DFT (PBEsol) run on Ga4AlAs3Sb2 (R3m, no. 160), (10-10) in-plane biaxial strain of +2.4%, no out-of-plane cell relaxation finished: lowest zone-center optical phonon frequency (negative if imaginary) = 37.01 1/cm
DFT (PBEsol) run on EuCuSF (P4/nmm) finished: lowest zone-center optical phonon frequency (negative if imaginary) = 73.65 1/cm
DFT (PBEsol) run on Cd2MgSe3 (Imm2) finished: lowest zone-center optical phonon frequency (negative if imaginary) = 41.80 1/cm, average lattice thermal conductivity at room temperature = 5.294 W/(m·K), Tr(κ_L)/3 at room temperature with zero isotopic mass variance = 5.394 W/(m·K)
EAM (force field) run on TiCoCuAl (Pmmm) (remark: doubtful: it relaxed to a cell whose proportions differ from the given one's by over 8%) finished: lowest zone-center optical phonon frequency (negative if imaginary) = -68.23 1/cm